Computed values

We ran LAK ΔSCF on r²SCAN geometries on an O atom (neighbours Ga at 2.07 Å (which has 5 O), In at 2.15 Å (6 O), In at 2.23 Å (5 O), In at 2.30 Å (6 O)) in amorphous In-Ga oxide (In:Ga = 2:1) (defect-free, quenched sample 5) (remark: not checked against measurements; a learned potential made the glass) and found that its core-level O 1s binding-energy shift (relative to its element's mean in the defect-free film) is 0.20 eV.
When an O atom (in C5H14OSbSeSi; bonded to C and Sb; accepting an H bond from O) of the adsorbed product of the step O-Sb(OEt)2* + Se(SiMe3)2 → O-Sb(OEt)(Se(SiMe3))* + SiMe3(OEt) (earlier: Sb(OEt)3 binds at O-H and loses OEt as EtOH) on α-cristobalite SiO<sub>2</sub>(101) surface with 4.9 single silanol groups per nm² (adsorbed at an areal density of 0.61/nm²) is calculated with r²SCAN ΔSCF on r²SCAN+rVV10 geometries (remark: not checked against measurements; the product may have lower forms; less sure, as electrons probably drifted into a level that the hole pulls down), the core-level O 1s binding-energy shift (relative to O bonded to C and Sb in gaseous Sb(OEt)3) is 0.19 eV and the final-state (screening) part of the O 1s shift (relative to O bonded to C and Sb in gaseous Sb(OEt)3) is -0.79 eV.